DFT results

When Pd₂MgBa [R3̄m, rhombohedral] is calculated with SOGGA, the calculated band-gap energy is 0.00 eV.